Simulation summary

compound; symmetry; system; theory; remark; result
GaN (gallium mononitride); -; Zr incorporated on the Ga sublattice; DD-RSH-CAM; further charges may be stable; "transition level ε(+/0) measured from the VBM 3.60 eV; transition level ε(+/0) measured down from the CBM 0.03 eV"
D03 TaW₃(100) surface; -; outermost layer a half layer of W, subsurface TaW; DFT (r2SCAN); -; E_vac − E_F 3.74 eV
CdSiP2; I-42d; Cd on P's site; hybrid DFT (HSE06); further charges may be stable; "transition level ε(3+/2+) measured from the VBM 0.02 eV; transition level ε(3+/2+) measured down from the CBM 1.99 eV; transition level ε(2+/+) measured from the VBM 0.28 eV; transition level ε(2+/+) measured down from the CBM 1.73 eV; transition level ε(+/0) measured from the VBM 1.35 eV; transition level ε(+/0) measured down from the CBM 0.66 eV"
Ag2FeF6; C2/m; (010) surface, ending in Ag over 2 F; DFT (r2SCAN); -; outward shift δz of outer Ag atoms with respect to mid-slab -0.09 Å
Sr₂ZnP₂; No. 36; Tb incorporated on the Sr sublattice, Wyckoff site 4a, x = 0, y = 0.03, z = 0; hybrid DFT (HSE06); 4f levels left out; "transition level ε(+/0) measured from the VBM 1.52 eV; transition level ε(+/0) measured down from the CBM 0.02 eV"
ZrRh(100) surface; No. 62; outermost layer Rh, subsurface Zr; DFT (r2SCAN); -; E_vac − E_F 4.03 eV
HfS₂ (hafnium(IV) sulfide); No. 194; N incorporated on the S sublattice; r2SCAN+rVV10 with HSE06 band edges; further charges may be stable; "no. of unpaired e⁻ (charge 0) 1; no. of unpaired e⁻ (charge -1) 0.00"
Sr₂Ti₂As₂OF₂(101) surface; No. 139; outermost layer TiO, subsurface Sr, from the bulk band edges; DFT (r2SCAN); -; IP 2.30 eV
rock salt rubidium fluoride; -; migration of the Rb vacancy, 1- charge state; DFT (r2SCAN); -; hopping barrier ΔE_m for the shortest site-to-site jump (3.99 Å) 0.69 eV
zinc blende boron monoarsenide; -; migration of the Hf(B)–V(B) pair, 2- charge state; DFT (r2SCAN); "In r2SCAN the search met a form with two or more host atoms on other elements' sites, 1.5 eV under the path's top; In r2SCAN, at the lowest form, the triplet lies only +0.37 eV from the closed shell before it relaxes, and it has a path only in the smaller cell"; energy barrier for three-dimensional migration 3.19 eV
zircon-type ZrSiO₄; -; F–N defect pair (F(O)–N(O)); hybrid DFT (HSE06); "F_O–N_O(+5) may not be converged; the host may rearrange around F_O–N_O(+5); the host may rearrange around N_O(+4)"; complex binding energy (isolated defects minus complex) for (F(O)-N(O))••••• from F(O)• + N(O)•••• -0.74 eV
TaNbSi₂As₂(101) surface; No. 99; outermost layer a half layer of As, subsurface As; DFT (r2SCAN); -; E_vac − E_F 4.88 eV